Formula	Space group	System	experiment	Functional	Remark	Result
CaLaRu4Si4	P4/mmm	-	-	DFT-r2SCAN	-	net magnetic moment μ 0.0 μB per atom
CaGaN	No. 129	-	-	r2SCAN+rVV10	-	bulk modulus B 87 GPa
CrCo7As24	R-3	-	-	DFT-r2SCAN	-	shear modulus 89 GPa; modulus of elasticity 214 GPa
Mg2Be3Te5	No. 4	-	-	r2SCAN+rVV10	-	computed energy gap 2.8 eV
ordered Ta0.75Nb0.25	No. 225	-	-	r2SCAN+rVV10	-	ΔE_f 0.0 eV atom⁻¹
ZnTeO4	No. 60	(110) face	-	r2SCAN+rVV10	-	semilocal ionisation potential IP = E_vac − E_V 7.45 eV; semi-local DFT electron affinity (EA) 6.16 eV
Bi2Se3 (bismuth triselenide)	No. 63	-	Bi2Se3 (R-3m): density = 7.27 g/cm³ (solid at its melting point), cohesive energy = 2.62 eV per atom (heats of formation)	r2SCAN+rVV10	-	density ρ 7.48 g cm⁻³; E_compound − E_competing phases 33 meV/atom; E_coh per atom 3.05 eV atom⁻¹
CuGa15As15I	Cm	-	-	r2SCANh	-	mean atomic volume 23 Å^3/atom
Nd3Ni4As4	No. 71	-	-	DFT-r2SCAN	-	shear modulus 63 GPa; modulus of elasticity 160 GPa
Ca7Ag24ZnF48	No. 35	-	-	DFT-r2SCAN	-	density ρ 5.18 g cm⁻³; E_compound − E_competing phases 63 meV/atom; E_coh per atom 3.61 eV atom⁻¹
Rh3Bi2	No. 12	-	-	r2SCAN+rVV10	the magnetic order is undecided	net magnetic moment μ 0.0 μB per atom
Tm2CuAl	No. 123	(111) face	-	DFT-r2SCAN	-	E_surf 1.4 J m⁻²